DFT results

When unstrained ZnO (wurtzite, P63mc) is measured, the hole mass is 0.59 m_e. ZnO [P3m1] (ε_[11-20] = +2.4%, uniaxial) was studied in DFT-LDA, where its harmonic mean of the directional hole effective masses equals 0.443 m_0. Within r2SCAN meta-GGA, Ti3Sn [Cmcm] is found to have an atomic volume of 17.8 Å3/atom. Within r2SCAN+SOC, Hf9Ni11 [I4/m] (pressure: 4 GPa) is found to have a density of states N(E) averaged over approximately E_F ± 0.4 eV of 0.594 states/eV per atom. In4Ga2Sb3As3 [P-4m2] was studied in PET-MAD-S 1.6 (machine-learned potential), where its Hill shear modulus equals 26.38 GPa, its VRH-averaged elastic modulus E equals 67.42 GPa, its C11 equals 88.89 GPa, its C12 equals 22.35 GPa, its C13 equals 38.99 GPa and its C33 equals 77.01 GPa. Co2Pt [Cmcm] (-2.4% uniaxial strain along [100]) was studied in r2SCAN+rVV10, where its atomic volume equals 12.2 Å3/atom. ordered Sr0.5Ca0.5S2 [P4/nbm] was studied in TASK, where its harmonic mean of the directional hole effective masses equals 0.502 m_0 and its optical transition energy (median) equals 7.702 eV. S [P3_221] ((11-20)-plane biaxial strain: +4.5%) was studied in GW (G0W0@r2SCAN), where its computed direct band gap equals 3.748 eV. Within r2SCAN meta-GGA, SiN2 [Pa-3] ((001)-plane biaxial strain: +2.4%) (remark: doubtful) is found to have a harmonic mean of the directional hole effective masses of 0.710 m_0.